Computed values

## amorphous In-Ga oxide (In:Ga = 1:1), In atom (bonded to 5 O and 1 H; to 6 O without the defect; 2.26 Å from the defect) at an O vacancy holding two H (charge +2; as one H on metal and a hydroxyl; the missing O was bonded to 2 In and 1 Ga; nearest metals Ga at 1.9 Å, In at 2.3 Å, In at 2.3 Å, Ga at 3.6 Å and In at 3.7 Å)
HSE06 on r2SCAN geometries results
remark: such values missed their lab check, which had only other elements; a learned potential made the glass
¹¹⁵In C_Q: -112 MHz

## the gas-phase dissociation Nb(NtBu)⁺ → Nb + NtBu⁺ (rearranged)
ωB97M-V//ωB97X-D3(BJ) results
remark: not checked against measurements; unsure, as CCSD(T) disagrees
dissociation energy at 0 K: 4.78 eV

## oxygen vacancy near the a-Al2O3/a-InGa3Zn2O8 interface, 1.9 Å into the amorphous Al2O3 from interface 2, total charge +1, reaction: H in the O vacancy → the vacancy + H on a nearby anion
r2SCAN + transition-state theory with a kT/h prefactor results
remark: one path at one site in one model; not checked against measurements
log10(kf/s⁻¹) with zero-point energy correction at 125 °C: -20.2
log10(kf/s⁻¹) with zero-point energy correction at 400 °C: -6.5
log10 of the ZPE-corrected reverse rate constant in s⁻¹ at 125 °C: 6.8
log10 of the ZPE-corrected reverse rate constant in s⁻¹ at 400 °C: 9.5

## BN (space group F-43m), C on B's site next to interstitial H, charge +1, C3v symmetry, local vibrational mode: the only one, mainly a stretch of N-H
PBEsol at r2SCAN's lattice results
remark: rough, as the stretch pulls hard on its neighbours
harmonic frequency calculated in the 96-atom host supercell with one k-point: 2731 cm⁻¹